DFT results

Task: estimate the DFT (PBE) result for a neutral vacancy on the Si sublattice (site 4 of 6) in Ge5Si6Sn [P1, no. 1] (24-atom host supercell, chemical potentials taken from the elemental phases) (remark: doubtful).
Answer: energy of formation 1.75 eV

Q: What does PET-MAD-S 1.6+D3(BJ) (machine-learned potential) give for a neutral vacancy on the S sublattice in Al2SSe [P-6m2, no. 187] (32-atom host supercell, chemical potentials taken from the elemental phases)?
A: The energy of formation is 4.39 eV.

Q: What does DFT (PBE) give for a neutral N vacancy in rock-salt GaN [Fm-3m] (32-atom cell, Ga-rich)?
A: The energy of formation is 1.84 eV.

Q: What does r2SCAN meta-GGA give for a neutral Br self-interstitial in Br2CsGeI [Pm, no. 6] (30-atom host supercell, chemical potentials taken from the elemental phases) (remark: doubtful: it includes the strain energy of another functional's geometry)?
A: The energy of formation is -0.21 eV.

Task: estimate the DFT-LDA result for a neutral Se-on-S antisite (site 2 of 3) in TiMoS3Se [P3m1] (24-atom cell, from the pure elements) (remark: doubtful: it includes the strain energy of another functional's geometry).
Answer: energy of formation 0.40 eV

Q: What does r2SCAN meta-GGA give for a neutral S-on-Ag antisite defect in AgCuS (copper silver sulfide) [Cmcm, no. 63] (24-atom host supercell, chemical potentials taken from the elemental phases)?
A: The energy of formation is 0.90 eV.

Task: estimate the DFT (PBEsol) result for a neutral vacancy on the O sublattice (site 1 of 8) in SiO2 (silicon dioxide) [P1, no. 1] (supercell of 24 atoms, under silicon-rich conditions).
Answer: energy of formation 1.35 eV

Q: What does PET-OMat-S (machine-learned potential) give for a neutral Ge interstitial in Ge5Si3 [R3m] (32-atom cell, Si-rich)?
A: The energy of formation is 3.40 eV.